DFT results

Formula  System  Functional  Remark  Gibbs energy of the first transition state relative to the separated reactants (In-As breaks, 25 °C) [kJ/mol]
In-As bond breaking by OH⁻(aq) in InAs modeled as an In(OH)2(H2O)-AsH2 cluster  hydrolysis reaction, 3 additional explicit waters, etchant concentration 1 mol/L  DLPNO-CCSD(T)/CBS//B3LYP-D4 plus ωB97M-V/SMD solvation  this method missed its lab check; no saddle was found, so a constrained structure stands in for it; includes the metal's uptake of water; the metal may hold too few waters  72.7